Calculated properties

PBEsol predicts that the RuAl(110)-supported W_2 cluster (bare support) (lowest-energy flat-lying configuration) has a shortest intracluster W–W distance of 2.76 Å, a shortest distance to a surface Ru atom of 2.35 Å, a net Bader charge of the cluster of 0.00 e, a Hirshfeld-partitioned net spin moment on the supported cluster of 0.0 Bohr magnetons and a cluster adhesion energy referenced to the unrelaxed gas-phase cluster in its supported shape (positive means bound) of 11.76 eV.